DFT results

[r²SCAN+U] monoclinic MgCo₃MnO₈ (C2): frequency of the highest phonon mode = 694 cm⁻¹, ωLO,max at Γ = 686 cm⁻¹, first moment of the normalized phonon density of states = 445 cm⁻¹, Debye temperature from the mean phonon frequency = 854 K, largest gap in the phonon spectrum = 0 cm⁻¹, zero-point vibrational energy = 82.8 meV per atom
[r2SCAN] CaIn (I4/mmm): frequency of the highest phonon mode = 199 cm⁻¹, first moment of the normalized phonon density of states = 116 cm⁻¹, Debye temperature from the mean phonon frequency = 223 K, largest gap in the phonon spectrum = 7 cm⁻¹, zero-point vibrational energy = 21.6 meV per atom, gravimetric heat capacity at constant volume (298 K) = 0.313 kJ/(kg K)
[r²SCAN+U] MgNiCo3O8 (R-3m): frequency of the highest phonon mode = 674 cm⁻¹, ωLO,max at Γ = 672 cm⁻¹, first moment of the normalized phonon density of states = 414 cm⁻¹, Debye temperature from the mean phonon frequency = 794 K, largest gap in the phonon spectrum = 0 cm⁻¹, zero-point vibrational energy = 76.9 meV per atom
[r2SCAN] rhombohedral CdGa₄P₄S (R3m): frequency of the highest phonon mode = 394 cm⁻¹, ωLO,max at Γ = 390 cm⁻¹, first moment of the normalized phonon density of states = 235 cm⁻¹, Debye temperature from the mean phonon frequency = 450 K, largest gap in the phonon spectrum = 25 cm⁻¹, zero-point vibrational energy = 43.6 meV per atom
[r²SCAN+rVV10] As2SO6 (P21212): frequency of the highest phonon mode = 1304 cm⁻¹, ωLO,max at Γ = 1304 cm⁻¹, first moment of the normalized phonon density of states = 445 cm⁻¹, Debye temperature from the mean phonon frequency = 853 K, largest gap in the phonon spectrum = 121 cm⁻¹, zero-point vibrational energy = 82.7 meV per atom
[r²SCAN+rVV10] CsGaS3 (P21/c): frequency of the highest phonon mode = 490 cm⁻¹, first moment of the normalized phonon density of states = 189 cm⁻¹, Debye temperature from the mean phonon frequency = 364 K, largest gap in the phonon spectrum = 117 cm⁻¹, zero-point vibrational energy = 35.2 meV per atom, gravimetric heat capacity at constant volume (298 K) = 0.379 kJ/(kg K)
[r2SCAN] lautite (CuAsS) (remark: may be too low, without LO-TO splitting): frequency of the highest phonon mode = 370 cm⁻¹
[r2SCAN] tetragonal AgB₂O₄ (I4̄2d): frequency of the highest phonon mode = 1141 cm⁻¹, first moment of the normalized phonon density of states = 590 cm⁻¹, Debye temperature from the mean phonon frequency = 1132 K, largest gap in the phonon spectrum = 0 cm⁻¹, zero-point vibrational energy = 109.8 meV per atom, gravimetric heat capacity at constant volume (298 K) = 0.496 kJ/(kg K)
[r2SCAN] monoclinic NaSrBO₃ (P2₁/c): frequency of the highest phonon mode = 1365 cm⁻¹, ωLO,max at Γ = 1365 cm⁻¹, first moment of the normalized phonon density of states = 434 cm⁻¹, Debye temperature from the mean phonon frequency = 833 K, largest gap in the phonon spectrum = 302 cm⁻¹, zero-point vibrational energy = 80.8 meV per atom
[r2SCAN] rhombohedral Zr₃ON (R3̄): frequency of the highest phonon mode = 523 cm⁻¹, first moment of the normalized phonon density of states = 287 cm⁻¹, Debye temperature from the mean phonon frequency = 550 K, largest gap in the phonon spectrum = 80 cm⁻¹, zero-point vibrational energy = 53.3 meV per atom, gravimetric heat capacity at constant volume (298 K) = 0.344 kJ/(kg K)
[r²SCAN+U] tetragonal Ba₂MnTaO₆ (I4/mmm): frequency of the highest phonon mode = 802 cm⁻¹, first moment of the normalized phonon density of states = 304 cm⁻¹, Debye temperature from the mean phonon frequency = 584 K, largest gap in the phonon spectrum = 59 cm⁻¹, zero-point vibrational energy = 56.6 meV per atom, gravimetric heat capacity at constant volume (298 K) = 0.335 kJ/(kg K)
[r2SCAN] monoclinic Ca₂Bi₂O₂S₃ (C2/m): frequency of the highest phonon mode = 573 cm⁻¹, ωLO,max at Γ = 573 cm⁻¹, first moment of the normalized phonon density of states = 206 cm⁻¹, Debye temperature from the mean phonon frequency = 396 K, largest gap in the phonon spectrum = 56 cm⁻¹, zero-point vibrational energy = 38.4 meV per atom
[r²SCAN+rVV10] monoclinic Ba₆Te₅S (C2/m): frequency of the highest phonon mode = 175 cm⁻¹, ωLO,max at Γ = 175 cm⁻¹, first moment of the normalized phonon density of states = 88 cm⁻¹, Debye temperature from the mean phonon frequency = 170 K, largest gap in the phonon spectrum = 7 cm⁻¹, zero-point vibrational energy = 16.4 meV per atom
[r²SCAN+U] rhombohedral Ag₂NiO₂ (R3̄m) (remark: may be too low, without LO-TO splitting): frequency of the highest phonon mode = 460 cm⁻¹
[r2SCAN] cubic Li₉NS₃ (Pm3̄m): frequency of the highest phonon mode = 592 cm⁻¹, first moment of the normalized phonon density of states = 330 cm⁻¹, Debye temperature from the mean phonon frequency = 634 K, largest gap in the phonon spectrum = 0 cm⁻¹, zero-point vibrational energy = 61.5 meV per atom, gravimetric heat capacity at constant volume (298 K) = 1.50 kJ/(kg K)
[r2SCAN] hexagonal Li₈GeO₆ (P6₃cm): frequency of the highest phonon mode = 820 cm⁻¹, ωLO,max at Γ = 820 cm⁻¹, first moment of the normalized phonon density of states = 428 cm⁻¹, Debye temperature from the mean phonon frequency = 821 K, largest gap in the phonon spectrum = 0 cm⁻¹, zero-point vibrational energy = 79.6 meV per atom
[r²SCAN+rVV10] Mo2Se3S (P-6m2): frequency of the highest phonon mode = 455 cm⁻¹, first moment of the normalized phonon density of states = 226 cm⁻¹, Debye temperature from the mean phonon frequency = 433 K, largest gap in the phonon spectrum = 26 cm⁻¹, zero-point vibrational energy = 42.0 meV per atom, gravimetric heat capacity at constant volume (298 K) = 0.291 kJ/(kg K)
[r²SCAN+U] rhombohedral Ca₃FeRhO₆ (R3̄c): frequency of the highest phonon mode = 666 cm⁻¹, ωLO,max at Γ = 664 cm⁻¹, first moment of the normalized phonon density of states = 322 cm⁻¹, Debye temperature from the mean phonon frequency = 618 K, largest gap in the phonon spectrum = 40 cm⁻¹, zero-point vibrational energy = 59.9 meV per atom
[r2SCAN] rhombohedral Zn₃BeS₄ (R3m): frequency of the highest phonon mode = 621 cm⁻¹, ωLO,max at Γ = 621 cm⁻¹, first moment of the normalized phonon density of states = 252 cm⁻¹, Debye temperature from the mean phonon frequency = 483 K, largest gap in the phonon spectrum = 59 cm⁻¹, zero-point vibrational energy = 46.8 meV per atom
[r2SCAN] tetragonal Sr₄Cu₂Fe₃O₈Se₂ (I4/mmm) (remark: may be too low, without LO-TO splitting): frequency of the highest phonon mode = 715 cm⁻¹
[r2SCAN] tetragonal La₂O (P4/mmm): frequency of the highest phonon mode = 313 cm⁻¹, first moment of the normalized phonon density of states = 146 cm⁻¹, Debye temperature from the mean phonon frequency = 281 K, largest gap in the phonon spectrum = 98 cm⁻¹, zero-point vibrational energy = 27.2 meV per atom, gravimetric heat capacity at constant volume (298 K) = 0.241 kJ/(kg K)
[r2SCAN] orthorhombic ScCoSi (Pnma): frequency of the highest phonon mode = 427 cm⁻¹, first moment of the normalized phonon density of states = 251 cm⁻¹, Debye temperature from the mean phonon frequency = 481 K, largest gap in the phonon spectrum = 29 cm⁻¹, zero-point vibrational energy = 46.6 meV per atom, gravimetric heat capacity at constant volume (298 K) = 0.498 kJ/(kg K)
[r2SCAN] triclinic Cu₃Mo₂O₉ (P1̄): frequency of the highest phonon mode = 982 cm⁻¹, ωLO,max at Γ = 982 cm⁻¹, first moment of the normalized phonon density of states = 367 cm⁻¹, Debye temperature from the mean phonon frequency = 704 K, largest gap in the phonon spectrum = 125 cm⁻¹, zero-point vibrational energy = 68.2 meV per atom
[r²SCAN+rVV10] PbFCl-type CaHBr: frequency of the highest phonon mode = 1136 cm⁻¹, ωLO,max at Γ = 1136 cm⁻¹, first moment of the normalized phonon density of states = 410 cm⁻¹, Debye temperature from the mean phonon frequency = 786 K, largest gap in the phonon spectrum = 557 cm⁻¹, zero-point vibrational energy = 76.2 meV per atom
[r2SCAN] pyrochlore Dy₂Tc₂O₇: frequency of the highest phonon mode = 761 cm⁻¹, first moment of the normalized phonon density of states = 345 cm⁻¹, Debye temperature from the mean phonon frequency = 663 K, largest gap in the phonon spectrum = 40 cm⁻¹, zero-point vibrational energy = 64.2 meV per atom, gravimetric heat capacity at constant volume (298 K) = 0.336 kJ/(kg K)
[r2SCAN] triclinic LuMoO₄Cl (P1̄): frequency of the highest phonon mode = 998 cm⁻¹, ωLO,max at Γ = 998 cm⁻¹, first moment of the normalized phonon density of states = 335 cm⁻¹, Debye temperature from the mean phonon frequency = 643 K, largest gap in the phonon spectrum = 286 cm⁻¹, zero-point vibrational energy = 62.4 meV per atom
[r²SCAN+rVV10] rhombohedral BaCaTe₂ (R3̄m): frequency of the highest phonon mode = 207 cm⁻¹, ωLO,max at Γ = 207 cm⁻¹, first moment of the normalized phonon density of states = 102 cm⁻¹, Debye temperature from the mean phonon frequency = 196 K, largest gap in the phonon spectrum = 0 cm⁻¹, zero-point vibrational energy = 19.0 meV per atom
[r²SCAN+rVV10] monoclinic Mg₂HgTe₃ (Cc): frequency of the highest phonon mode = 280 cm⁻¹, ωLO,max at Γ = 280 cm⁻¹, first moment of the normalized phonon density of states = 135 cm⁻¹, Debye temperature from the mean phonon frequency = 259 K, largest gap in the phonon spectrum = 103 cm⁻¹, zero-point vibrational energy = 25.1 meV per atom
[r2SCAN] Ag6SeF12 (R-3) (remark: has imaginary modes; may be too low, without LO-TO splitting): frequency of the highest phonon mode = 486 cm⁻¹
[r²SCAN+rVV10] cubic Cs₃SbSe₃ (P2₁3): frequency of the highest phonon mode = 220 cm⁻¹, first moment of the normalized phonon density of states = 86 cm⁻¹, Debye temperature from the mean phonon frequency = 165 K, largest gap in the phonon spectrum = 75 cm⁻¹, zero-point vibrational energy = 16.0 meV per atom, gravimetric heat capacity at constant volume (298 K) = 0.226 kJ/(kg K)
[r2SCAN] rhombohedral Mg₂InTaO₆ (R3): frequency of the highest phonon mode = 783 cm⁻¹, ωLO,max at Γ = 781 cm⁻¹, first moment of the normalized phonon density of states = 372 cm⁻¹, Debye temperature from the mean phonon frequency = 713 K, largest gap in the phonon spectrum = 79 cm⁻¹, zero-point vibrational energy = 69.1 meV per atom
[r²SCAN+rVV10] rhombohedral Bi₂Te₂S (R3m): frequency of the highest phonon mode = 216 cm⁻¹, ωLO,max at Γ = 216 cm⁻¹, first moment of the normalized phonon density of states = 101 cm⁻¹, Debye temperature from the mean phonon frequency = 194 K, largest gap in the phonon spectrum = 0 cm⁻¹, zero-point vibrational energy = 18.8 meV per atom